Calculated properties

We ran HSE06 hybrid DFT on the S(O)–Ta(Hf) complex in monoclinic HfO2 (remark: a level of S_O–Ta_Hf may be missing) and found that its metastable (+4/+3) transition level above the valence band is 0.69 eV, its metastable (+4/+3) transition level below the conduction band is 4.99 eV, its metastable (+3/+2) triple donor level above the valence band is 2.22 eV, its metastable (+3/+2) triple donor level below the conduction band is 3.46 eV, its metastable (+2/+1) double donor level above the valence band is 1.26 eV and its metastable (+2/+1) double donor level below the conduction band is 4.42 eV.

We ran HSE06 hybrid DFT on a (100) slab of tetragonal Sr2HfGeO6 (P4/mmm, no. 123) (HfGeO4-terminated, with Sr2O2 beneath, from the bulk band edges) and found that its ionization energy is 7.06 eV.

When Ge on Al's site next to Zn on Al's site in alpha-Al2O3 (R-3c) is calculated with HSE06 hybrid DFT, the binding energy Eb (Ge(Al)^• + Zn(Al)^• -> (Ge(Al)-Zn(Al))^••, energy released on pairing) is -0.36 eV, the binding energy Eb (Ge(Al)^• + Zn(Al)^× -> (Ge(Al)-Zn(Al))^•, energy released on pairing) is 0.10 eV, the binding energy Eb (Ge(Al)^• + Zn(Al)′ -> (Ge(Al)-Zn(Al))^×, energy released on pairing) is 0.68 eV and the binding energy Eb (Ge(Al)′ + Zn(Al)′ -> (Ge(Al)-Zn(Al))′′, energy released on pairing) is -0.37 eV.

When a (111) slab of C15 CaPd2 (Fd-3m, no. 227) (Pd-terminated, with Ca beneath) is calculated with r2SCAN meta-GGA, the WF is 3.20 eV.

We ran r2SCAN meta-GGA on a (001) slab of tetragonal EuPd2P2 (I4/mmm, no. 139) (terminated by 2 Pd, with P beneath) and found that its WF is 4.25 eV.

When a (31-1) slab of monoclinic Sr2PdIrO6 (C2/m, no. 12) (O-terminated, with O, O and Sr2PdIr beneath) is calculated with r2SCAN meta-GGA, the energy of occupied surface states above the valence band maximum is 0.24 eV and the isotropic part of the surface stress tensor (positive for tension) is 0.4 N/m.

When a Fe(Sc) center in monoclinic Rb2TbScTe4 (P2/m, no. 10) (optimal growth conditions for forming the defect) is calculated with r2SCAN+rVV10 with HSE06 band edges, the formation energy with the Fermi level at midgap is 1.05 eV.

When interstitial Mg in MgTa2O6 (Pbcn) is calculated with r2SCAN with HSE06 band edges (remark: further charges may be stable), the PL band width W(300 K) for hole capture by the +1 state is 0.62 eV.

We ran r2SCAN with HSE06 band edges on a H(i) center in monoclinic CdPtGeO5 (C2/c, no. 15) and found that its zero-phonon energy for hole capture at a centre of charge 0 is 1.68 eV, its Franck–Condon shift for hole capture at charge 0 is 0.75 eV, its average phonon energy for hole capture in charge state 0 is 60 meV, its classical barrier for nonradiative hole capture in charge state 0 is 0.29 eV, its PL peak position for radiative hole capture by the 0 charge state is 0.93 eV and its PL band width W(300 K) for hole capture by the 0 state is 0.55 eV.

We ran r2SCAN with HSE06 band edges on Zr on Bi's site in Bi12SnO20 (I23) and found that its (+1/−1) transition level above the valence band is 2.63 eV and its (+1/−1) transition level below the conduction band is 0.88 eV.

We ran r2SCAN meta-GGA on monoclinic Cr5Se8 (C2/m, no. 12) and found that its volume magnetization μ0M is 0.61 T and its spin polarization at the Fermi level is 87 %.

We ran r2SCAN meta-GGA on diffusion of arsenic-site phosphorus via arsenic vacancies in ordered In0.5Ga0.5As (ordered zinc-blende, charge state +1) (remark: this method missed its lab check) and found that its migration barrier in the (0 0 1) plane is 2.48 eV.